Simulation summary

Task: estimate the r2SCAN+rVV10 result for trigonal Cr2GeTe6 (P-31m, trigonal).
Answer: magnitude of the Ge quadrupole coupling constant 5.72 MHz, frequency of the uppermost Ge NQR line 0.953 MHz, V_zz at the Te nucleus 31.3 ×10²¹ V/m² and quadrupole asymmetry parameter for tellurium 0.36

Task: estimate the r²SCAN result for monoclinic Ca2Mg3Ga2 (C2/m, monoclinic).
Answer: magnitude of the Ga quadrupole coupling constant 22.7 MHz and frequency of the uppermost Ga NQR line 11.5 MHz

Task: estimate the r²SCAN result for orthorhombic MgCoSi2 (Cmcm, orthorhombic).
Answer: magnitude of the Co quadrupole coupling constant 15.3 MHz, frequency of the uppermost Co NQR line 3.13 MHz, V_zz at the Si nucleus 4.06 ×10²¹ V/m² and quadrupole asymmetry parameter for silicon 0.08

Task: estimate the r2SCAN+rVV10 result for monoclinic KCaHgCl5 (C2/c, monoclinic).
Answer: magnitude of the Ca quadrupole coupling constant 2.34 MHz and frequency of the uppermost Ca NQR line 0.501 MHz